Computed values

| crystal | space group | system | method | remark | ω_max(Γ) [cm^-1] |
|---|---|---|---|---|---|
| monoclinic Rb₂NaInI₄ | No. 10 | - | GGA-PBEsol | without LO-TO splitting | 115 |
| hexagonal GaAlS₂ | No. 187 | - | LDA | without LO-TO splitting | 498 |
| rhombohedral Ga₅N₂As₃ | No. 160 | at a pressure of 6 GPa | r²SCAN | without LO-TO splitting | 649 |
| monoclinic HfZr₂S₂Se₂Te₂ | No. 8 | (001) plane strained biaxially by -1.2% | rVV10 | without LO-TO splitting | 303 |
| InCu2Sn4 | R-3m | +2% biaxial strain in the (11-20) plane | GGA-PBEsol | without LO-TO splitting | 155 |
| monoclinic CoPt₃ | No. 12 | - | HSE12s | without LO-TO splitting | 214 |
| MgPbS2 | P63mc | - | LDA | without LO-TO splitting | 413 |
| orthorhombic W₂SiGe₃ | No. 38 | - | GGA-PBEsol | without LO-TO splitting | 348 |
| Hf3TiRh4Sb4 | P-43m | - | PET-OMat-S (machine-learned potential) | without LO-TO splitting | 230 |
| orthorhombic Cr₄N | No. 65 | - | HISS | doubtful: it relaxed to a cell whose proportions differ from the given one's by over 8%; without LO-TO splitting | 736 |
| orthorhombic RuRh₃ | No. 47 | - | LDA | without LO-TO splitting | 238 |
| tetragonal Ta₂Si | No. 140 | - | GGA-PBEsol | without LO-TO splitting | 438 |